Measurements on BaO (phase not stated) at ambient pressure find an electron mass of 0.59 m_e (600 K, Hall mobility). According to revTPSS, NaCl-type BaO (at 2 GPa) has a CBM effective mass of 0.46 m_e.

Experiment gives ZnS (phase not stated) an electron mass of 0.28 m_e (300 K). According to LDA, 8H-ZnS [P63mc] has a CBM effective mass of 0.17 m_e.

According to GLLB-SC, monoclinic Pb₆SeTe₅ [C2/m] (remark: doubtful) has a CBM effective mass of 0.16 m_e.

According to PBE, SnGeO4 [P2/c] (+1% biaxial strain in the (001) plane) has a CBM effective mass of 0.16 m_e.

According to PBE, monoclinic HfSnS₃O [Cm] (ε_[010] = +1.2%, uniaxial) has a CBM effective mass of 0.39 m_e.

At the PBE level, tetragonal PbCdTe₂ [I4/mcm] (remark: doubtful: the gap is so narrow that the bands may be inverted) shows a CBM effective mass of 0.10 m_e.

At the LDA level, GaAlN2 [Pmc21] shows a CBM effective mass of 0.25 m_e.

According to PBE, orthorhombic Si₂GeO₆ [C222] has a CBM effective mass of 0.54 m_e.

According to PBE, ScGaO3 [C2/m] (-3% uniaxial strain along [100], other dimensions held) has a CBM effective mass of 0.45 m_e.

According to WC, smithsonite (ZnCO3) [R-3c] (+1.5% biaxial strain in the (0001) plane, other dimensions held) has a CBM effective mass of 0.67 m_e.

At the PBEsol level, rhombohedral Cr₂AlGaO₆ [R3] (remark: not the ground state; doubtful) shows a CBM effective mass of 2.55 m_e.

According to r2SCAN, Cu2InAlO4 [P-3m1] has a CBM effective mass of 0.55 m_e.

At the PBE+D4 level, trigonal InGa₃Al₂N₆ [P3m1] ((0001) biaxial strain, ε = +0.75%) shows a CBM effective mass of 0.18 m_e.

At the LAK level, tetragonal MgSn₃O₄ [P4mm] shows a CBM effective mass of 0.49 m_e.

At the PBEsol+D3 level, SnZnO2 [P4mm] shows a CBM effective mass of 0.33 m_e.

At the PBEsol level, rhombohedral LiAgTa₂O₆ [R32] ((0001) biaxial strain, ε = +1.5%) shows a CBM effective mass of 0.56 m_e.